DFT results

nickel monosilicide in No. 62, As_Si–O_Ni pair with O off-center, MnP-type lattice, 96-site simulation cell, pair at r = 4.28 Å, nominal site separation 3.93 Å, coordination shells share no host atoms, 3 Si around O | r²SCAN | minimum O-Si distance 1.73 Å | off-centre shift of oxygen relative to its lattice site 1.15 Å